First-principles data

Formula  Case  Method  Remark  Oxygen-17 quadrupolar coupling C_Q [MHz]
a-InGaZnO4 model prepared by cooling at 270 K/ps  O atom (bonded to 1 Ga and 3 Zn at 1.92 to 2.06 Å), no defects, quench #1  LAK on r2SCAN geometries  such values missed their lab check; a learned potential made the glass  -3.02